Calculated properties

m-hafnium(IV) oxide, Lu-on-Hf substitution (Lu_Hf), charge +1, spin 1, about C1 symmetry, nucleus: O with 3 Hf at 2.04 to 2.17 Å, 2.72 Å from the atom with the most spin by r2SCAN on HSE06 geometries (remark: a lower, rearranged state exists) => eQV_zz/h at the ¹⁷O nucleus -1.50 MHz, site spin magnetisation (Voronoi-cell integration) 0.096 electrons
intermediate in the aqueous cleavage of the Si-H bond of Si(SiH3)F2-H (a cluster model of silicon) by water (helped by NH3), 3 further explicit waters, etchant at 1 mol/L, associative path; at this point: adduct by B3LYP-D4/C-PCM => silicon–hydrogen separation along the bond to the leaving group 1.483 angstrom, length of the new Si-O bond 1.697 angstrom, angle between the newly formed bond and the leaving-group bond 117 degrees
zircon-type ZrSiO4, La-on-Zr substitution neighboring a N-on-O substitution (La_Zr–N_O), charge +1, spin 1/2, about C1 symmetry, nucleus: O with 1 Si at 1.61 Å, 1 Zr at 2.17 Å and 1 La at 2.29 Å, 4.84 Å from the atom with the most spin by HSE06 (remark: a lower, rearranged state exists) => local p-channel spin population (PAW-sphere projection) 0.005 electrons
hydroxylated monoclinic ZrO2(001), with 7.5 bridging OH per nm², after replacing 3.7 OH per nm² by Br, reaction OH(surface) + HBr(g) → Br(surface) + H2O(g), 1.07 nm² cell by RPA@PBEsol//r2SCAN+rVV10 (remark: not checked against measurements) => mean ΔE_rxn from zero up to this coverage -0.02 eV
InGaZnO4 (indium gallium zinc oxide) (P2/m), Al-on-Ga substitution neighboring a native O interstitial (Al_Ga–O_i), with its cations ordered, net spin 0 μB at charge +2 and 1 μB at charge +1 by r²SCAN (remark: one charge would lose its carrier to a band; one vibration describes it poorly; such values missed their lab check) => effective mode energy in charge state +2, one-dimensional +2/+1 configuration coordinate 36 meV, effective mode energy in charge state +1, one-dimensional +2/+1 configuration coordinate 30 meV
alpha-quartz silicon(IV) oxide, Al-on-Si substitution neighboring interstitial Na (Al_Si–Na_i), charge -1, spin 1/2, about C1 symmetry, nucleus: O with 2 Si at 1.59 to 1.78 Å and 1 Na at 2.39 Å, 1.78 Å from the atom with the most spin by HSE06 (remark: this charge is never the stable one) => ¹⁷O isotropic hyperfine coupling constant -130 MHz, ¹⁷O anisotropic hfi parameter (A∥ − a)/2 -17.8 MHz, eQV_zz/h at the ¹⁷O nucleus -3.97 MHz, quadrupolar asymmetry parameter ηQ 0.78, site spin magnetisation (Voronoi-cell integration) 0.133 electrons, Ns↑ − Ns↓ in the atom's PAW sphere 0.014 electrons
the reaction SiClN(CH3)2* → SiN(CH3)2* + Cl* on Si-terminated HfSi(210) (axes b < c < a) by rev-vdW-DF2 (remark: not checked against measurements) => reaction energy at infinite separation of the adsorbed species -0.32 eV
reaction Cu(CF3C(O)CC(CF3)O)* → Cu* + CF3C(O)CC(CF3)O* on Al/Cu-terminated η2-CuAl(001) (axes b < c < a) by harmonic transition-state theory on r2SCAN+rVV10//rev-vdW-DF2 (remark: the same calculation in rev-vdW-DF2 missed its lab check on barriers; an earlier saddle may be higher) => log10(kf/s⁻¹) at 200 °C 10.0, log10(kf/s⁻¹) at 300 °C 10.4, log10(kf/s⁻¹) at 400 °C 10.7, base-10 logarithm of the per-site reverse rate constant in s⁻¹ at 300 °C and unit coverages 9.9
an extra Co atom in hydrogenated amorphous carbon (a-C:H) with 36% H, charge 0, mean over cells by PBEsol on r2SCAN geometries (remark: not checked against measurements; the glass is a bond-switching model; charge or spin leaves the guest in some cells; the glass settles at the lowest site, which raises the barrier; a lower path may be missing) => diffusion barrier for 10 Å of travel starting at the global-minimum site 2.26 eV
a free-standing (111) film of 6 cation layers cut from cubic (fluorite, Fm-3m) CeO2, 1×2 cell, bare, doped with 2 Y for Ce and 1 O vacancy per 102 Å² cell, dopants in the outermost cation layer by r2SCAN+rVV10 (remark: this method missed its lab check) => Y seg. energy vs. mid-slab position (favourable when negative) -0.069 eV per Y
rock-salt PbSe (Fm-3m), B on Pb's site by r2SCAN+rVV10 with HSE06 band edges + a hydrogenic model with r2SCAN's band mass (remark: spin-orbit coupling matters here, and is left out; this method missed its lab check) => donor level (0/1+) above Ev 0.72 eV, donor ionization energy (0/1+) 0.00 eV
the reaction Ru(acac)(CO)2* → Ru(CO)2* + acac* on Al/Ru-terminated RuAl(110), acac: acetylacetonate by optB88-vdW//rev-vdW-DF2 (remark: this method puts whole depositions too far uphill) => reaction energy at infinite separation of the adsorbed species -0.17 eV
amorphous HfO2 on amorphous In3GaZn2O8, Ga atom (bonded to 5 O at 1.88 to 2.05 Å; 3.1 Å from the defect's centre; 3.5 Å into the amorphous In3GaZn2O8 from the interface) at an O vacancy with added 2 H (charge +4; 2.1 Å into the amorphous In3GaZn2O8 from the interface) in a stack by HSE06 ΔSCF (remark: atoms' shifts narrowly missed their lab check; one small model of the interface; includes a wider rearrangement of the stack; the passivant doesn't stay bonded at the defect) => EB(Ga 2p, with defect) − EB(Ga 2p, same atom without defect) 0.76 eV
TS2 for cleavage of the Si–N bond of Si(NHSiH3)2(NH2)–NHSiH3 (silicon nitride cluster model) by aqueous HF, 3 further explicit waters, etchant at 1 mol/L, associative path; at this point: 2 H transfers by ωB97M-V/SMD//B3LYP-D4 => Wiberg bond order (WBO) of the silicon–nitrogen bond to the leaving group 0.78, IAO charge on the leaving N -1.17 e
TaN (tantalum(III) nitride) (P-62m), Ca diffusion via vacancies, on Ta's site, paired with a vacancy of Ta, rich limits set by the pure elements or spontaneous vacancies, ignoring other compounds by PBEsol on r2SCAN geometries (remark: the same calculation in r2SCAN missed its lab check; may not be converged with the cell's size; diffusion in real samples may be far faster) => activation energy for diffusion including vacancy formation in the tantalum-rich limit 7.26 eV, activation energy for diffusion including vacancy formation in the nitrogen-rich limit 4.57 eV
non-crystalline Ga-Zn oxide of metal composition Ga:Zn = 5:1, Zn atom (bonded to 4 O; 3.67 Å from the defect) at interstitial H (charge -1; as H on metal; nearest metals Ga at 1.6 Å, Zn at 1.9 Å, Ga at 3.0 Å, Ga at 3.2 Å and Ga at 3.2 Å) by r²SCAN (remark: not checked against measurements; a learned potential made the glass; usually not the lowest form at this charge; without the cell's charged background, about 0.2 eV higher per unit of positive charge; with the core hole its sign may differ) => initial-state Zn 1s binding energy relative to the average for zinc in the defect-free film 0.42 eV, initial-state ΔBE(Zn 1s) vs. the same atom without the defect -0.01 eV
Si (elemental silicon), substitutional Zn neighboring interstitial Cr (Zn_Si–Cr_i), charge +1, spin 3/2, about C3v symmetry, nucleus: Si with 4 Si at 2.35 to 2.36 Å, 4.7 Å from the atom with the most spin, mean of 3 alike by DD-PBE0 on HSE06 geometries (remark: may be spin-contaminated; the isotropic part lacks core polarization) => isotropic part of the ²⁹Si hyperfine tensor -3.08 MHz, axial component b of the ²⁹Si hyperfine tensor (A∥ = a + 2b) -0.16 MHz
rhombohedral lanthanum aluminium oxide (R-3c), Ca-on-Al substitution (Ca_Al) by DD-RSH-CAM (remark: r2SCAN misplaces the host's 4f levels; a charge may not be stable; the host's gap may be too wide; this method missed its lab check) => acceptor ionization energy (1-/0) 1.36 eV, acceptor level (1-/0) below Ec 5.06 eV
non-crystalline In-Ga oxide of metal composition In:Ga = 1:5, H atom (neighbours Ga at 1.53 Å (which has 3 O); nearest O at 2.56 and 2.62 Å) at an O vacancy holding one H (charge -1; as H on metal; the missing O was bonded to 3 Ga; nearest metals Ga at 1.8 Å, Ga at 1.8 Å, Ga at 2.0 Å, Ga at 3.3 Å and Ga at 3.6 Å) by r²SCAN (remark: such values missed their lab check, which had only other elements; a learned potential made the glass; metals trap two of the electrons, and in HSE06 such forms are almost never as stable as charge +1) => electric quadrupole coupling constant C_Q of the ²H nucleus 0.086 MHz, ηQ 0.05
the reaction Ru(acac)3* + H* → Ru(acac)2* + Hacac* on Ru(10-15), Hacac: acetylacetone (enol), acac: acetylacetonate by r2SCAN+rVV10//rev-vdW-DF2 (remark: the same calculation in rev-vdW-DF2 missed its lab check; the path may rise further; the barrier may be far too high, as the path may not begin at the reactant's lowest pose; only an estimate, as no saddle converged) => energy barrier measured from the isolated adsorbed reactants 0.54 eV
Ga_Hf near the a-HfO2/a-InGaZn4O7 interface, 2.1 Å into the amorphous HfO2 from interface 2, at a site bonded to 8 O by HSE06 (remark: one site in one model) => net spin moment of the cell at charge +1 0.00 μB, length of the shortest bond formed by the Ga atom, with O, charge state +1 1.927 angstrom, IAO charge on the gallium atom (q = +1) 0.98 e
amorphous In-Ga-Zn oxide (In:Ga:Zn = 2:1:2), O atom (bonded to 2 In, 1 Ga and 1 Zn; to 1 In, 1 Ga and 2 Zn without the defect; 2.23 Å from the defect) at an O vacancy with one H 3.2 Å away (charge -1; as H on metal; the missing O was bonded to 1 In, 1 Ga and 2 Zn; the metals nearest to the vacant site are Ga at 1.5 Å, In at 1.9 Å, Zn at 2.2 Å, In at 3.0 Å and In at 3.6 Å) by r²SCAN (remark: such values missed their lab check; a learned potential made the glass; metals trap two of the electrons, and in HSE06 such forms are almost never as stable as charge +1) => NQCC C_Q for ¹⁷O 2.41 MHz, ηQ 0.56
AlN (aluminium nitride), Y-on-Al substitution neighboring a vacant Al site (Y_Al–Va_Al), charge -1, spin 1, about Cs symmetry, nucleus: Y with 5 N at 2.10 to 2.59 Å, part of the defect, 4.19 Å from the atom with the most spin by DD-PBE0 on HSE06 geometries (remark: the isotropic part lacks core polarization) => A_iso(⁸⁹Y) 0.99 MHz, ⁸⁹Y uniaxial hyperfine constant (A∥ − a_iso)/2 -0.49 MHz
Ga2O3 in the amorphous state, O atom (bonded to 3 Ga; 2.50 Å from the defect) at interstitial H (charge -1; as H on metal; nearest metals Ga at 1.6 Å, Ga at 2.5 Å, Ga at 3.0 Å, Ga at 3.2 Å and Ga at 3.3 Å) by r²SCAN (remark: such values missed their lab check; a learned potential made the glass; usually not the lowest form at this charge; includes a lasting rearrangement of the glass) => NQCC C_Q for ¹⁷O 6.40 MHz, ηQ 0.36